Simulation summary

Compound	Space group	Case	Theory	Remark	Density of states N(E) averaged over approximately EF ± 0.2 eV [states/eV per atom]
NbHf4C3N2	Imm2	(010)-oriented surface, slab thickness = 6.8 Å	PBEsol	doubtful	0.226
pyrite-type palladium diselenide	-	(110)-oriented surface, slab thickness = 8.8 Å	LDA	-	0.582
TiIrO4	Cmmm	(010) surface, 9.7 Å film	PBEsol	-	0.520
WTiGe2Si2	F222	-	PBEsol	-	0.396